Simulation summary

ordered MgSe0.5S0.5 (space group R-3m) | an optimally tuned hybrid (PBE-based) | tuned amount of Fock exchange in the short range: 37.1 % | spread of the Wannier function used for tuning: 2.26 Å²
ZnInAsTe (space group Pmn21) | an optimally tuned hybrid (PBE-based) | tuned amount of Fock exchange in the short range: 31.8 % | spread of the Wannier function used for tuning: 3.43 Å²